Calculated properties

## monoclinic hafnium dioxide, F_O-Si_Hf pair, in its lowest form at each charge
DFT-HSE06 results
remark: the supercell may bias an open shell's anisotropy; its two charges lie on unlike sites or axes; not checked against measurements
thermodynamic transition level ε(0/-1) relative to the valence band maximum at a hydrostatic volumetric strain of -1.5%: 4.878 eV
Fermi level above E_V at which the stable charge state changes between 0 and -1, at -1% strain under uniaxial stress along [100]: 4.827 eV

## 3C-silicon carbide in F4̄3m, no. 216, Cu_Si center, in its lowest form at each charge
DFT-HSE06 results
remark: the spin is unsure; not checked against measurements
thermodynamic transition level ε(+1/0) relative to the valence band maximum at a hydrostatic volumetric strain of -1.5%: 0.186 eV
thermodynamic transition level ε(+1/0) relative to the valence band maximum at a hydrostatic volumetric strain of +1.5%: 0.168 eV
charge transition level ε(+1/0) relative to the VBM at -2% biaxial strain in the (001) plane, most favorable defect orientation: 0.183 eV
charge transition level ε(+1/0) relative to the VBM at +2% biaxial strain in the (001) plane, most favorable defect orientation: 0.095 eV
(+1/0) charge transition level above the VBM at -1% strain under uniaxial stress along [110], most favorable defect orientation: 0.156 eV
(+1/0) charge transition level above the VBM at +1% strain under uniaxial stress along [110], most favorable defect orientation: 0.156 eV